Calculated properties

When the reaction O-H* + HfCl4 → O-HfCl3* + HCl at a full inhibitor layer of acetic acid (bound by AcOH + OH* → C2H3O2* + H2O; 3.4 per nm²), less one molecule per cell, on amorphous SiO2 with 4.1 OH per nm² (1.45 nm² cell, gas at 10 Pa) is calculated with transition-state theory on HSE06-D3(BJ)//r²SCAN+rVV10 (remark: not checked against measurements; one patch of a glass that a learned potential made; the slab has a lower form; with estimated vibrations), the log₁₀ of the net reaction rate per surface site (s⁻¹) at 150 °C, side reactions ignored is 3.7, the log₁₀ of the net reaction rate per surface site (s⁻¹) at 250 °C, side reactions ignored is 3.7 and the log₁₀ of the net reaction rate per surface site (s⁻¹) at 350 °C, side reactions ignored is 3.1.